Computed values

Within r2SCAN+rVV10, the band of the O-H stretch of hydrogen-bonded OH bonded to Al (one mode per cell) on AlN(0001) surface with 75% of the surface Al sites terminated by OH and 25% by H2O (1.0 nm² cell) (remark: the slab has an unscreened polarization field; noisy force constants) is found to have a Cartesian interatomic force constant along the bond of 46.1 eV/Å².